Computed values

## Ru2CoNi2Al3 in R3m, no. 160, (11-20) slab, thickness t = 6.1 Å
r2SCAN+rVV10 results
computed band gap: 0.00 eV

## KSn2Se4 in Cm, no. 8
LC-ωPBE results
computed band gap: 6.72 eV